crystal; symmetry; case; functional; remark; result
SrMgBi4O8; Cm; -; r²SCAN+D3(BJ); -; effective mass of electrons 0.63 mₑ
Cd₆MgZnS₆Se₂; Fmm2; -; AK13; -; hole eff. mass (directional harmonic avg.) 0.638 mₑ
ZrVCu₂Pb₄; P4mm; -; DFT (r2SCAN); without LO-TO splitting; highest phonon wavenumber at q = 0 (without LO–TO splitting) 160 cm-1
Mg₂CoCu₃O₆; Pm; parallel (FM) spin order; DFT (PBEsol); -; "lattice parameter a 3.107 Å; unit-cell edge length b 4.026 Å; c-axis length 9.300 Å; density ρ 5.638 g/cm^3; mean distance to the closest neighbouring atom 1.938 Å"
MnAl₂TiO₆; R3; (0001) in-plane biaxial strain of -0.5%; hybrid DFT (HSE06); not the ground state; total magnetic moment per atom 0.50 μB per atom
TiNbGaC; P-6m2; -; hybrid DFT (HSE06); -; computed energy band gap 0.00 eV
TiSe₂; P6₃mc; under 2 GPa pressure; HSE06+D3(BJ); doubtful: the average over energy may be far from the value at the Fermi level itself, and can even change the other way; density of states within about 0.2 eV of the Fermi energy 0.151 states/eV per atom
Au₅ScS₄; P-1; keeping the Au₅AsS₄ lattice; hybrid DFT (HSE06); -; computed energy band gap 0.56 eV